Calculated properties

pair of neutral Ru and Ba atoms in vacuum, lowest electronic state found, spin-unrestricted by scalar-relativistic r²SCAN (remark: spin-contaminated, so the true ground state's may differ) -> Nα − Nβ at R = 0.7 Å 0.00, Nα − Nβ at R = 0.9 Å 0.00
gas-phase ion-pair formation e⁻ + AlH(SiMe3) → AlH⁻ + SiMe3⁺ + e⁻ by B2GP-PLYP-D3(BJ)//ωB97X-D3(BJ) (remark: not checked against measurements) -> thermodynamic threshold (T = 0 K) 7.59 eV